Calculated properties

Task: estimate the PBEsol result for Rh_{Zn} in LN-type O3TiZn (1 in 8).
Answer: energy of substitution 2.90 eV

Q: What does HISS give for CdSnPSb in I212121?
A: The calculated widest DOS gap near the Fermi level EF is 0.723 eV and the calculated highest occupied to lowest unoccupied eigenvalue gap is 0.723 eV.

Q: What does LDA give for the (101) surface plane of Bi4PdRh in P4/mmm (11.6 Å film) (remark: doubtful: the k-mesh, or the interpolation on it, may be too coarse)?
A: The average DOS within approximately ±0.2 eV of the Fermi level is 0.506 states/eV per atom.

Q: What does HSE06 give for CuO6Ta2 in Imm2?
A: The calculated highest occupied to lowest unoccupied eigenvalue gap is 3.182 eV and the maximum atom-resolved spin moment is 0.754 Bohr magnetons.